CdS [R3m], +3% uniaxial strain along [1-100], other dimensions held
functional: hybrid DFT (HSE06)
mean NN distance: 2.574 angstrom
shortest S–neighbor distance in the first coordination shell: 2.573 angstrom
maximum first-shell bond length around sulfur: 2.585 angstrom

Ca2Au3P [R-3m, no. 166], in the Ca2Rh3P lattice
functional: DFT (PBEsol)
mean NN distance: 2.591 angstrom
average distance from the Au site to its 12 nearest neighbors: 2.823 angstrom

ZrGeSiN4 [Imma, no. 74], +1% biaxial (001) strain at constant perpendicular cell length
functional: DFT (r2SCAN)
mean NN distance: 1.901 angstrom
shortest N–neighbor distance in the first coordination shell: 1.763 angstrom
maximum first-shell bond length around nitrogen: 2.189 angstrom

Zr3Co3Zn2Hg [Amm2], -4.5% biaxial strain in the (001) plane, other dimensions held
functional: DFT (PBEsol)
mean NN distance: 2.471 angstrom
shortest Zr–neighbor distance in the first coordination shell: 2.545 angstrom
maximum first-shell bond length around zirconium: 3.025 angstrom